{"formula": "the gas-phase ligand exchange Al(CH3CH(CH3)O)(CH3)2 + In(CH3)3 → Al(CH3)3 + In(CH3CH(CH3)O)(CH3)2", "xc": "collision-limit rate theory on PBE0-D3(BJ)//ωB97X-D3(BJ)", "remark": "not checked against measurements; no saddle was found, and the real rate may be far lower", "log10 k∞ at 100 °C (upper limit, k∞ in cm³ molecule⁻¹ s⁻¹)": -20.7, "log10 k∞ at 200 °C (upper limit, k∞ in cm³ molecule⁻¹ s⁻¹)": -18.4, "log10 k∞ at 300 °C (upper limit, k∞ in cm³ molecule⁻¹ s⁻¹)": -17.0, "log10 k∞ at 400 °C (upper limit, k∞ in cm³ molecule⁻¹ s⁻¹)": -15.9}
{"formula": "the gas-phase ligand exchange Nb(CH3O)5 + AlCl3 → Nb(CH3O)4Cl + Al(CH3O)Cl2", "xc": "collision theory for hard spheres 5 Å across", "remark": "not checked against measurements; no saddle was found, and the real rate may be far lower; the pair may be trapped as a complex", "log10 k∞ at 100 °C (upper limit, k∞ in cm³ molecule⁻¹ s⁻¹)": -9.6, "log10 k∞ at 200 °C (upper limit, k∞ in cm³ molecule⁻¹ s⁻¹)": -9.6, "log10 k∞ at 300 °C (upper limit, k∞ in cm³ molecule⁻¹ s⁻¹)": -9.5, "log10 k∞ at 400 °C (upper limit, k∞ in cm³ molecule⁻¹ s⁻¹)": -9.5}
{"formula": "protolytic elimination of HF from InF3 + H2O2 to form In(OOH)F2 in the gas phase", "xc": "collision-limit rate theory on CCSD(T)//ωB97X-D3(BJ)", "remark": "the same calculation in ωB97M-V missed its lab check on rates; no saddle was found, and the real rate may be far lower", "log10 k∞ at 100 °C (upper limit, k∞ in cm³ molecule⁻¹ s⁻¹)": -11.2, "log10 k∞ at 200 °C (upper limit, k∞ in cm³ molecule⁻¹ s⁻¹)": -10.8, "log10 k∞ at 300 °C (upper limit, k∞ in cm³ molecule⁻¹ s⁻¹)": -10.6, "log10 k∞ at 400 °C (upper limit, k∞ in cm³ molecule⁻¹ s⁻¹)": -10.4}
{"formula": "gas-phase reaction Rh(hfac)(CO)2 + CH3OH → Rh(CH3O)(CO)2 + Hhfac", "case": "Hhfac: hexafluoroacetylacetone (enol), hfac: hexafluoroacetylacetonate", "xc": "collision-limit rate theory on ωB97M-V//ωB97X-D3(BJ)", "remark": "this method missed its lab check on rates; no saddle was found, and the real rate may be far lower", "log10 k∞ at 100 °C (upper limit, k∞ in cm³ molecule⁻¹ s⁻¹)": -30.7, "log10 k∞ at 200 °C (upper limit, k∞ in cm³ molecule⁻¹ s⁻¹)": -25.7, "log10 k∞ at 300 °C (upper limit, k∞ in cm³ molecule⁻¹ s⁻¹)": -22.5, "log10 k∞ at 400 °C (upper limit, k∞ in cm³ molecule⁻¹ s⁻¹)": -20.2}
{"formula": "ZrH2Cl2 + BH3 → ZrH3Cl + BH2Cl (gas-phase ligand exchange)", "xc": "collision-limit rate theory on CCSD(T)//ωB97X-D3(BJ)", "remark": "not checked against measurements; no saddle was found, and the real rate may be far lower; the pair may be trapped as a complex", "log10 k∞ at 100 °C (upper limit, k∞ in cm³ molecule⁻¹ s⁻¹)": -26.6, "log10 k∞ at 200 °C (upper limit, k∞ in cm³ molecule⁻¹ s⁻¹)": -22.8, "log10 k∞ at 300 °C (upper limit, k∞ in cm³ molecule⁻¹ s⁻¹)": -20.3, "log10 k∞ at 400 °C (upper limit, k∞ in cm³ molecule⁻¹ s⁻¹)": -18.6}
{"formula": "the gas-phase protolysis Al(CH3)2Cl + (CH3)3CNH2 → Al((CH3)3CNH)(CH3)2 + HCl", "xc": "collision-limit rate theory on CCSD(T)//ωB97X-D3(BJ)", "remark": "the same calculation in ωB97M-V missed its lab check on rates; no saddle was found, and the real rate may be far lower", "log10 k∞ at 100 °C (upper limit, k∞ in cm³ molecule⁻¹ s⁻¹)": -21.5, "log10 k∞ at 200 °C (upper limit, k∞ in cm³ molecule⁻¹ s⁻¹)": -19.3, "log10 k∞ at 300 °C (upper limit, k∞ in cm³ molecule⁻¹ s⁻¹)": -17.9, "log10 k∞ at 400 °C (upper limit, k∞ in cm³ molecule⁻¹ s⁻¹)": -16.8}
{"formula": "WH3Br2 + BH3 → WH4Br + BH2Br (gas-phase ligand exchange)", "xc": "collision-limit rate theory on CCSD(T)//ωB97X-D3(BJ)", "remark": "not checked against measurements; no saddle was found, and the real rate may be far lower; one step's saddle wasn't found in DFT; the pair may be trapped as a complex; strong spin-orbit coupling is left out", "log10 k∞ at 100 °C (upper limit, k∞ in cm³ molecule⁻¹ s⁻¹)": -18.9, "log10 k∞ at 200 °C (upper limit, k∞ in cm³ molecule⁻¹ s⁻¹)": -16.6, "log10 k∞ at 300 °C (upper limit, k∞ in cm³ molecule⁻¹ s⁻¹)": -15.1, "log10 k∞ at 400 °C (upper limit, k∞ in cm³ molecule⁻¹ s⁻¹)": -14.0}
{"formula": "Zr(CH3)2F2 + Al(CH3)3 → Zr(CH3)3F + Al(CH3)2F (gas-phase ligand exchange)", "xc": "collision-limit rate theory on PW6B95-D3(BJ)//ωB97X-D3(BJ)", "remark": "not checked against measurements; no saddle was found, and the real rate may be far lower", "log10 k∞ at 100 °C (upper limit, k∞ in cm³ molecule⁻¹ s⁻¹)": -13.6, "log10 k∞ at 200 °C (upper limit, k∞ in cm³ molecule⁻¹ s⁻¹)": -12.5, "log10 k∞ at 300 °C (upper limit, k∞ in cm³ molecule⁻¹ s⁻¹)": -11.9, "log10 k∞ at 400 °C (upper limit, k∞ in cm³ molecule⁻¹ s⁻¹)": -11.4}
{"formula": "the gas-phase protolysis In(NH2)F2 + NH3 → In(NH2)2F + HF", "xc": "collision-limit rate theory on PBE0-D3(BJ)//ωB97X-D3(BJ)", "remark": "the same calculation in ωB97M-V missed its lab check on rates; no saddle was found, and the real rate may be far lower; the pair may be trapped as a complex", "log10 k∞ at 100 °C (upper limit, k∞ in cm³ molecule⁻¹ s⁻¹)": -15.1, "log10 k∞ at 200 °C (upper limit, k∞ in cm³ molecule⁻¹ s⁻¹)": -13.9, "log10 k∞ at 300 °C (upper limit, k∞ in cm³ molecule⁻¹ s⁻¹)": -13.0, "log10 k∞ at 400 °C (upper limit, k∞ in cm³ molecule⁻¹ s⁻¹)": -12.4}
{"formula": "gas-phase protolysis Cu(dmap)2 + H2O2 → Cu(dmap)(OOH) + Hdmap", "case": "Hdmap: 1-dimethylamino-2-propanol, dmap: 1-dimethylamino-2-propoxide", "xc": "collision-limit rate theory on ωB97M-V//ωB97X-D3(BJ)", "remark": "this method missed its lab check on rates; no saddle was found, and the real rate may be far lower", "log10 k∞ at 100 °C (upper limit, k∞ in cm³ molecule⁻¹ s⁻¹)": -16.3, "log10 k∞ at 200 °C (upper limit, k∞ in cm³ molecule⁻¹ s⁻¹)": -14.3, "log10 k∞ at 300 °C (upper limit, k∞ in cm³ molecule⁻¹ s⁻¹)": -13.0, "log10 k∞ at 400 °C (upper limit, k∞ in cm³ molecule⁻¹ s⁻¹)": -12.1}
{"formula": "the gas-phase protolysis Cu(hfac)(vtms) + CH3OH → Cu(CH3O)(vtms) + Hhfac", "case": "Hhfac: hexafluoroacetylacetone (enol), hfac: hexafluoroacetylacetonate, vtms: vinyltrimethylsilane, SiC5H12", "xc": "collision-limit rate theory on r2SCAN-D4//ωB97X-D3(BJ)", "remark": "the same calculation in ωB97M-V missed its lab check on rates; no saddle was found, and the real rate may be far lower", "log10 k∞ at 100 °C (upper limit, k∞ in cm³ molecule⁻¹ s⁻¹)": -27.4, "log10 k∞ at 200 °C (upper limit, k∞ in cm³ molecule⁻¹ s⁻¹)": -23.3, "log10 k∞ at 300 °C (upper limit, k∞ in cm³ molecule⁻¹ s⁻¹)": -20.5, "log10 k∞ at 400 °C (upper limit, k∞ in cm³ molecule⁻¹ s⁻¹)": -18.6}
{"formula": "TaH(CH3)3Cl + BH3 → TaH2(CH3)3 + BH2Cl (gas-phase ligand exchange)", "xc": "collision-limit rate theory on r2SCAN-D4//ωB97X-D3(BJ)", "remark": "not checked against measurements; no saddle was found, and the real rate may be far lower; the pair may be trapped as a complex", "log10 k∞ at 100 °C (upper limit, k∞ in cm³ molecule⁻¹ s⁻¹)": -19.1, "log10 k∞ at 200 °C (upper limit, k∞ in cm³ molecule⁻¹ s⁻¹)": -16.7, "log10 k∞ at 300 °C (upper limit, k∞ in cm³ molecule⁻¹ s⁻¹)": -15.1, "log10 k∞ at 400 °C (upper limit, k∞ in cm³ molecule⁻¹ s⁻¹)": -14.0}
{"formula": "gas-phase oxidative addition NbHCp2 + SiH2Cl2 → NbH(SiH2Cl)Cp2Cl", "xc": "collision-limit rate theory on PBE0-D3(BJ)//ωB97X-D3(BJ)", "remark": "the same calculation in ωB97M-V missed its lab check on rates; no saddle was found, and the real rate may be far lower; needs a change of spin, so may be far slower; may be far slower at low pressure; an atom bridges the metal and another atom in the product", "log10 of the upper limit to the high-pressure rate constant (cm³ molecule⁻¹ s⁻¹) for the singlet pathway at 100 °C": -9.6, "log10 of the upper limit to the high-pressure rate constant (cm³ molecule⁻¹ s⁻¹) for the singlet pathway at 200 °C": -9.5, "log10 of the upper limit to the high-pressure rate constant (cm³ molecule⁻¹ s⁻¹) for the singlet pathway at 300 °C": -9.5, "log10 of the upper limit to the high-pressure rate constant (cm³ molecule⁻¹ s⁻¹) for the singlet pathway at 400 °C": -9.4}
{"formula": "protolysis reaction ZrF4(g) + (CH3)3CNH2(g) → Zr((CH3)3CNH)F3(g) + HF(g)", "xc": "collision-limit rate theory on r2SCAN-D4//ωB97X-D3(BJ)", "remark": "the same calculation in ωB97M-V missed its lab check on rates; no saddle was found, and the real rate may be far lower", "log10 k∞ at 100 °C (upper limit, k∞ in cm³ molecule⁻¹ s⁻¹)": -24.4, "log10 k∞ at 200 °C (upper limit, k∞ in cm³ molecule⁻¹ s⁻¹)": -21.4, "log10 k∞ at 300 °C (upper limit, k∞ in cm³ molecule⁻¹ s⁻¹)": -19.5, "log10 k∞ at 400 °C (upper limit, k∞ in cm³ molecule⁻¹ s⁻¹)": -18.1}
{"formula": "gas-phase ligand exchange Zr(N(CH3)2)4 + AlCl3 → Zr(N(CH3)2)3Cl + Al(N(CH3)2)Cl2", "xc": "collision theory for hard spheres 5 Å across", "remark": "not checked against measurements; no saddle was found, and the real rate may be far lower; the pair may be trapped as a complex", "log10 k∞ at 100 °C (upper limit, k∞ in cm³ molecule⁻¹ s⁻¹)": -9.6, "log10 k∞ at 200 °C (upper limit, k∞ in cm³ molecule⁻¹ s⁻¹)": -9.6, "log10 k∞ at 300 °C (upper limit, k∞ in cm³ molecule⁻¹ s⁻¹)": -9.5, "log10 k∞ at 400 °C (upper limit, k∞ in cm³ molecule⁻¹ s⁻¹)": -9.5}
{"formula": "ScH2Br + BH3 → ScH3 + BH2Br (gas-phase ligand exchange)", "xc": "collision-limit rate theory on ωB97M-V//ωB97X-D3(BJ)", "remark": "not checked against measurements; no saddle was found, and the real rate may be far lower; the pair may be trapped as a complex", "log10 k∞ at 100 °C (upper limit, k∞ in cm³ molecule⁻¹ s⁻¹)": -29.0, "log10 k∞ at 200 °C (upper limit, k∞ in cm³ molecule⁻¹ s⁻¹)": -24.8, "log10 k∞ at 300 °C (upper limit, k∞ in cm³ molecule⁻¹ s⁻¹)": -22.1, "log10 k∞ at 400 °C (upper limit, k∞ in cm³ molecule⁻¹ s⁻¹)": -20.2}
{"formula": "protolysis reaction GaF3(g) + (CH3)3CNH2(g) → Ga((CH3)3CNH)F2(g) + HF(g)", "xc": "collision-limit rate theory on ωB97M-V//ωB97X-D3(BJ)", "remark": "this method missed its lab check on rates; no saddle was found, and the real rate may be far lower; the pair may be trapped as a complex", "log10 k∞ at 100 °C (upper limit, k∞ in cm³ molecule⁻¹ s⁻¹)": -12.5, "log10 k∞ at 200 °C (upper limit, k∞ in cm³ molecule⁻¹ s⁻¹)": -11.9, "log10 k∞ at 300 °C (upper limit, k∞ in cm³ molecule⁻¹ s⁻¹)": -11.6, "log10 k∞ at 400 °C (upper limit, k∞ in cm³ molecule⁻¹ s⁻¹)": -11.3}
{"formula": "gas-phase abstraction Ir(MeCp)(chd) + Cl → Ir(cyclo[CH2CHCHCHCHCH])(MeCp) + HCl", "case": "chd: 1,3-cyclohexadiene", "xc": "collision theory for hard spheres 5 Å across", "remark": "not checked against measurements; no saddle was found, and the real rate may be far lower; one step's saddle wasn't found in DFT", "log10 k∞ at 100 °C (upper limit, k∞ in cm³ molecule⁻¹ s⁻¹)": -9.4, "log10 k∞ at 200 °C (upper limit, k∞ in cm³ molecule⁻¹ s⁻¹)": -9.4, "log10 k∞ at 300 °C (upper limit, k∞ in cm³ molecule⁻¹ s⁻¹)": -9.3, "log10 k∞ at 400 °C (upper limit, k∞ in cm³ molecule⁻¹ s⁻¹)": -9.3}
{"formula": "NiHCl + AlH3 → NiH2 + AlH2Cl (gas-phase ligand exchange)", "xc": "collision-limit rate theory on ωB97M-V//ωB97X-D3(BJ)", "remark": "not checked against measurements; no saddle was found, and the real rate may be far lower; a ground state's spin is unsure; the pair may be trapped as a complex", "log10 k∞ at 100 °C (upper limit, k∞ in cm³ molecule⁻¹ s⁻¹)": -9.3, "log10 k∞ at 200 °C (upper limit, k∞ in cm³ molecule⁻¹ s⁻¹)": -9.3, "log10 k∞ at 300 °C (upper limit, k∞ in cm³ molecule⁻¹ s⁻¹)": -9.3, "log10 k∞ at 400 °C (upper limit, k∞ in cm³ molecule⁻¹ s⁻¹)": -9.2}
{"formula": "the gas-phase protolysis ZrHF3 + H2 → ZrH2F2 + HF", "xc": "collision-limit rate theory on r2SCAN-D4//ωB97X-D3(BJ)", "remark": "the same calculation in ωB97M-V missed its lab check on rates; no saddle was found, and the real rate may be far lower", "log10 k∞ at 100 °C (upper limit, k∞ in cm³ molecule⁻¹ s⁻¹)": -40.7, "log10 k∞ at 200 °C (upper limit, k∞ in cm³ molecule⁻¹ s⁻¹)": -33.8, "log10 k∞ at 300 °C (upper limit, k∞ in cm³ molecule⁻¹ s⁻¹)": -29.3, "log10 k∞ at 400 °C (upper limit, k∞ in cm³ molecule⁻¹ s⁻¹)": -26.1}
{"formula": "gas-phase protolysis Co(acac)2 + H2O2 → Co(acac)(OOH) + Hacac", "case": "Hacac: acetylacetone (enol), acac: acetylacetonate", "xc": "collision-limit rate theory on ωB97M-V//ωB97X-D3(BJ)", "remark": "this method missed its lab check on rates; no saddle was found, and the real rate may be far lower", "log10 k∞ at 100 °C (upper limit, k∞ in cm³ molecule⁻¹ s⁻¹)": -21.7, "log10 k∞ at 200 °C (upper limit, k∞ in cm³ molecule⁻¹ s⁻¹)": -18.6, "log10 k∞ at 300 °C (upper limit, k∞ in cm³ molecule⁻¹ s⁻¹)": -16.6, "log10 k∞ at 400 °C (upper limit, k∞ in cm³ molecule⁻¹ s⁻¹)": -15.2}
{"formula": "AlH2F + BH3 → AlH3 + BH2F (gas-phase ligand exchange)", "xc": "collision-limit rate theory on PW6B95-D3(BJ)//ωB97X-D3(BJ)", "remark": "not checked against measurements; no saddle was found, and the real rate may be far lower; the pair may be trapped as a complex", "log10 k∞ at 100 °C (upper limit, k∞ in cm³ molecule⁻¹ s⁻¹)": -14.1, "log10 k∞ at 200 °C (upper limit, k∞ in cm³ molecule⁻¹ s⁻¹)": -13.0, "log10 k∞ at 300 °C (upper limit, k∞ in cm³ molecule⁻¹ s⁻¹)": -12.3, "log10 k∞ at 400 °C (upper limit, k∞ in cm³ molecule⁻¹ s⁻¹)": -11.8}
{"formula": "the gas-phase oxidative addition Ir(EtCp) + SiHCl3 → IrH(SiCl3)(EtCp)", "xc": "collision theory for hard spheres 5 Å across", "remark": "not checked against measurements; no saddle was found, and the real rate may be far lower; needs a change of spin, so may be far slower; may be far slower at low pressure", "log10 of the upper limit to the high-pressure rate constant (cm³ molecule⁻¹ s⁻¹) for the singlet pathway at 100 °C": -9.6, "log10 of the upper limit to the high-pressure rate constant (cm³ molecule⁻¹ s⁻¹) for the singlet pathway at 200 °C": -9.6, "log10 of the upper limit to the high-pressure rate constant (cm³ molecule⁻¹ s⁻¹) for the singlet pathway at 300 °C": -9.5, "log10 of the upper limit to the high-pressure rate constant (cm³ molecule⁻¹ s⁻¹) for the singlet pathway at 400 °C": -9.5}
{"formula": "NiCl2 + Ga(CH3)3 → Ni(CH3)Cl + Ga(CH3)2Cl (gas-phase ligand exchange)", "xc": "collision-limit rate theory on CCSD(T)//ωB97X-D3(BJ)", "remark": "not checked against measurements; no saddle was found, and the real rate may be far lower; the pair may be trapped as a complex", "log10 k∞ at 100 °C (upper limit, k∞ in cm³ molecule⁻¹ s⁻¹)": -9.9, "log10 k∞ at 200 °C (upper limit, k∞ in cm³ molecule⁻¹ s⁻¹)": -9.7, "log10 k∞ at 300 °C (upper limit, k∞ in cm³ molecule⁻¹ s⁻¹)": -9.6, "log10 k∞ at 400 °C (upper limit, k∞ in cm³ molecule⁻¹ s⁻¹)": -9.5}
{"formula": "protolytic elimination of HF from Al(NH2)2F + NH3 to form Al(NH2)3 in the gas phase", "xc": "collision-limit rate theory on PW6B95-D3(BJ)//ωB97X-D3(BJ)", "remark": "the same calculation in ωB97M-V missed its lab check on rates; no saddle was found, and the real rate may be far lower", "log10 k∞ at 100 °C (upper limit, k∞ in cm³ molecule⁻¹ s⁻¹)": -24.2, "log10 k∞ at 200 °C (upper limit, k∞ in cm³ molecule⁻¹ s⁻¹)": -21.1, "log10 k∞ at 300 °C (upper limit, k∞ in cm³ molecule⁻¹ s⁻¹)": -19.0, "log10 k∞ at 400 °C (upper limit, k∞ in cm³ molecule⁻¹ s⁻¹)": -17.5}
{"formula": "gas-phase conversion of YCl3 to Y(SiHCl2)Cl2 via silylation by SiH2Cl2 with release of HCl", "xc": "collision-limit rate theory on PW6B95-D3(BJ)//ωB97X-D3(BJ)", "remark": "not checked against measurements; no saddle was found, and the real rate may be far lower; a species has a lower isomer; an atom bridges the metal and another atom in the product", "log10 k∞ at 100 °C (upper limit, k∞ in cm³ molecule⁻¹ s⁻¹)": -30.6, "log10 k∞ at 200 °C (upper limit, k∞ in cm³ molecule⁻¹ s⁻¹)": -26.2, "log10 k∞ at 300 °C (upper limit, k∞ in cm³ molecule⁻¹ s⁻¹)": -23.3, "log10 k∞ at 400 °C (upper limit, k∞ in cm³ molecule⁻¹ s⁻¹)": -21.2}
{"formula": "HfHF3 + BH3 → HfH2F2 + BH2F (gas-phase ligand exchange)", "xc": "collision-limit rate theory on CCSD(T)//ωB97X-D3(BJ)", "remark": "not checked against measurements; no saddle was found, and the real rate may be far lower; the pair may be trapped as a complex", "log10 k∞ at 100 °C (upper limit, k∞ in cm³ molecule⁻¹ s⁻¹)": -20.5, "log10 k∞ at 200 °C (upper limit, k∞ in cm³ molecule⁻¹ s⁻¹)": -18.0, "log10 k∞ at 300 °C (upper limit, k∞ in cm³ molecule⁻¹ s⁻¹)": -16.3, "log10 k∞ at 400 °C (upper limit, k∞ in cm³ molecule⁻¹ s⁻¹)": -15.1}
{"formula": "TaH3Cl2 + AlH3 → TaH4Cl + AlH2Cl (gas-phase ligand exchange)", "xc": "collision-limit rate theory on ωB97M-V//ωB97X-D3(BJ)", "remark": "not checked against measurements; no saddle was found, and the real rate may be far lower; the pair may be trapped as a complex", "log10 k∞ at 100 °C (upper limit, k∞ in cm³ molecule⁻¹ s⁻¹)": -14.0, "log10 k∞ at 200 °C (upper limit, k∞ in cm³ molecule⁻¹ s⁻¹)": -12.8, "log10 k∞ at 300 °C (upper limit, k∞ in cm³ molecule⁻¹ s⁻¹)": -11.9, "log10 k∞ at 400 °C (upper limit, k∞ in cm³ molecule⁻¹ s⁻¹)": -11.4}
{"formula": "Sc(C2H5)2Br + Zn(C2H5)2 → Sc(C2H5)3 + Zn(C2H5)Br (gas-phase ligand exchange)", "xc": "collision-limit rate theory on PBE0-D3(BJ)//ωB97X-D3(BJ)", "remark": "not checked against measurements; no saddle was found, and the real rate may be far lower", "log10 k∞ at 100 °C (upper limit, k∞ in cm³ molecule⁻¹ s⁻¹)": -19.1, "log10 k∞ at 200 °C (upper limit, k∞ in cm³ molecule⁻¹ s⁻¹)": -17.0, "log10 k∞ at 300 °C (upper limit, k∞ in cm³ molecule⁻¹ s⁻¹)": -15.6, "log10 k∞ at 400 °C (upper limit, k∞ in cm³ molecule⁻¹ s⁻¹)": -14.6}
{"formula": "MoH2(O)Cl2 + BH3 → MoH3(O)Cl + BH2Cl (gas-phase ligand exchange)", "xc": "collision-limit rate theory on PW6B95-D3(BJ)//ωB97X-D3(BJ)", "remark": "not checked against measurements; no saddle was found, and the real rate may be far lower; the pair may lose H2 instead", "log10 k∞ at 100 °C (upper limit, k∞ in cm³ molecule⁻¹ s⁻¹)": -9.2, "log10 k∞ at 200 °C (upper limit, k∞ in cm³ molecule⁻¹ s⁻¹)": -9.2, "log10 k∞ at 300 °C (upper limit, k∞ in cm³ molecule⁻¹ s⁻¹)": -9.1, "log10 k∞ at 400 °C (upper limit, k∞ in cm³ molecule⁻¹ s⁻¹)": -9.1}
{"formula": "NiHCl + BH3 → NiH2 + BH2Cl (gas-phase ligand exchange)", "xc": "collision-limit rate theory on PBE0-D3(BJ)//ωB97X-D3(BJ)", "remark": "not checked against measurements; no saddle was found, and the real rate may be far lower; a ground state's spin is unsure; the pair may be trapped as a complex", "log10 k∞ at 100 °C (upper limit, k∞ in cm³ molecule⁻¹ s⁻¹)": -15.9, "log10 k∞ at 200 °C (upper limit, k∞ in cm³ molecule⁻¹ s⁻¹)": -14.5, "log10 k∞ at 300 °C (upper limit, k∞ in cm³ molecule⁻¹ s⁻¹)": -13.5, "log10 k∞ at 400 °C (upper limit, k∞ in cm³ molecule⁻¹ s⁻¹)": -12.8}
{"formula": "gas-phase protolysis Cu(hfac)(vtms) + H2O2 → Cu(vtms)(OOH) + Hhfac", "case": "Hhfac: hexafluoroacetylacetone (enol), hfac: hexafluoroacetylacetonate, vtms: vinyltrimethylsilane, SiC5H12", "xc": "collision-limit rate theory on r2SCAN-D4//ωB97X-D3(BJ)", "remark": "the same calculation in ωB97M-V missed its lab check on rates; no saddle was found, and the real rate may be far lower", "log10 k∞ at 100 °C (upper limit, k∞ in cm³ molecule⁻¹ s⁻¹)": -24.8, "log10 k∞ at 200 °C (upper limit, k∞ in cm³ molecule⁻¹ s⁻¹)": -21.1, "log10 k∞ at 300 °C (upper limit, k∞ in cm³ molecule⁻¹ s⁻¹)": -18.7, "log10 k∞ at 400 °C (upper limit, k∞ in cm³ molecule⁻¹ s⁻¹)": -17.0}